Q: What does hybrid DFT (HSE06) give for Mo at the Si position (MoSi) in 4H-SiC (4H polytype, charge 0, spin 1, on the quasi-cubic site of Si, about C3v symmetry, nucleus: Mo with 4 C at 2.02 to 2.07 Å, part of the defect and with the most spin) (remark: transition-metal guests' couplings missed their lab check; the orbital term is left out, and may be large)?
A: The ⁹⁵Mo HFC tensor principal component closest to zero is 49.8 MHz, the ⁹⁵Mo hyperfine A-tensor eigenvalue with the middle absolute value is 61.2 MHz, the largest-magnitude principal component of the molybdenum-95 hyperfine interaction is 61.2 MHz and the core-polarization contribution to the isotropic ⁹⁵Mo hyperfine constant is 15.0 MHz.